First-principles data

Crystal  Space group  Method  Debye temperature Θ_D from the average sound velocity [K]
SrLaRh  Cmcm  SevenNet-l3i5 (machine-learned potential)  148.0